Formula & Space group & Case & Method & Result \\
\hline
SnBiI$_5$ & #12 & hydrogen in an interstitial position & r²SCAN+rVV10, against HSE06's band edges & donor transition level below the conduction band minimum 1.11 eV; acceptor energy level E$_A$ measured from the top of the valence band 1.13 eV; ionization energy of the deepest defect level, measured from the nearer band edge 1.11 eV \\
Ta$_4$Al$_4$NdSr$_7$O$_{24}$ & #215 & - & DFT-r2SCAN & modulus of elasticity in shear 100 GPa; E 257 GPa \\
Pd$_2$K$_4$GeSi$_9$S$_{24}$ & #85 & (100) face & DFT-r2SCAN & valence band maximum below the vacuum level 5.1 eV \\
TlO$_2$H & #62 & (100) face & r²SCAN+rVV10 & surface energy σ 0.6 J/m2 \\
MgHf2B3 & P-3m1 & - & DFT-r2SCAN & volume per atom 13 Å^3/atom \\
ScLiO$_2$ & #166 & (0001) face & DFT-r2SCAN & valence band maximum below the vacuum level 4.5 eV \\
Pr$_2$VO$_8$As & #119 & - & r²SCAN+rVV10 & theoretical density 5.09 g/cc; E$_{compound}$ − E$_{competing}$ phases 11 meV/atom \\
GeB$_2$O$_4$ & #40 & - & DFT-r2SCAN & net magnetic moment μ 0.0 μB per atom \\
CuSe & #186 & - & DFT-r2SCAN & net magnetic moment μ 0.0 μB per atom \\
SnCaBa$_2$Te$_4$ & #10 & - & DFT-r2SCAN & modulus of elasticity in shear 20 GPa; E 51 GPa \\
In$_4$Ni$_3$K & #166 & - & r²SCAN+rVV10 & modulus of elasticity in shear 25 GPa; E 63 GPa \\
bronze-phase TiO$_2$ & - & (001) face, slab: large & the study of adsorption in HSE06+D4 (starting from r²SCAN's structures) & OH adsorption energy (HSE06+D4) 2.30 eV \\